We ran DFT-HSE06 on the Zn_Si–Se_Si pair in elemental silicon (charge +1, spin 1/2, about Cs symmetry, nucleus: Si with 3 Si at 2.32 to 2.35 Å and 1 Zn at 2.40 Å, with the most spin, mean of 2 alike) (remark: probably depends on the cell's size) and found that its net spin on the atom (in its Voronoi cell) is 0.153 electrons, its net s spin on the atom (in its PAW sphere) is 0.007 electrons, its net p spin on the atom (in its PAW sphere) is 0.065 electrons and its net d spin on the atom (in its PAW sphere) is 0.002 electrons.
When Ca_Ga in beta-gallium sesquioxide (charge 0, spin 1/2, on the Ga site with 6 O at a mean 2.00 Å, about C1 symmetry, nucleus: Ga with 4 O at 1.81 to 1.91 Å, 1.91 Å from the atom with the most spin) is calculated with DD-PBE0 on HSE06 geometries, the quadrupole coupling eQVzz/h of ⁶⁹Ga is 37.5 MHz and the net spin on the atom (in its Voronoi cell) is -0.005 electrons.
When Rh(acac)3* -> Rh(CH3C(O)CHC(CH2)O)(acac)2* + H* on Rh(211), CH3 precoverage 0.6 per nm² (1.78 nm² cell, acac: acetylacetonate) is calculated with rev-vdW-DF2 (remark: this method missed its lab check on clean surfaces' barriers; any barrier to entering the layer is left out), the energy of the transition state relative to the gas-phase reactant is -2.38 eV.
When a C atom (bonded to 2 H, N and C) of intact adsorbed HNEtMe on pristine TiN (100) facet (coverage 0.86 per nm²) is calculated with RPBE ΔSCF on r2SCAN+rVV10 geometries (remark: not checked against measurements; the hole is probably overscreened in this small cell), the core-level C 1s binding-energy shift (relative to C bonded to 2 H, N and C in gaseous HNEtMe, after adding the adsorbate-free surface's work function) is -1.46 eV.